First-principles data

## Sc4ZnC2Bi(11-20) (space group P-6m2, hexagonal), 5.0 Å film
GGA-PBEsol results
surface energy per unit area: 1.54 J m⁻²

## TiAlBr2Cl4 (space group P-1)
MACE-MPA-0 (machine-learned potential) results
remark: doubtful: the cells may differ in a second way, such as a distortion that only some of them made, so their differences needn't come from the stated change
alloy formation enthalpy from the R-3 parent compounds TiAlBr6 and TiAlCl6: 11.55 meV/atom

## GdVO4 (gadolinium vanadate) (space group I41/amd, tetragonal), (100)-oriented surface, 7.2 Å film
HSE results
EA: 3.71 eV

## LiTl(110) (space group Pm-3m, cubic), 7.2 Å film
r2SCAN+SOC results
calculated band gap: 0.00 eV

## ordered Mg0.75Zn0.25O(100) (space group Imm2, orthorhombic), 3.5 Å film
HISS results
EA: 2.13 eV

## MgPt2In(100) (space group I4/mmm, tetragonal), 10.4 Å film
HSE results
calculated band gap: 0.00 eV

## VWRh6 (space group P-6m2, hexagonal), point defect Nb_{V}, 1 in 6
r²SCAN results
a-axis length: 5.435 angstrom
c: 4.324 angstrom
average of the 12 shortest interatomic distances from the doping site: 2.722 angstrom
relative change in volume per atom: 0.597 %

## BeZn2Hg2Te5 (space group Pm, monoclinic)
r²SCAN results
remark: doubtful: two programs disagree under PBEsol
optical extinction coefficient at a wavelength of 589 nm: 0.525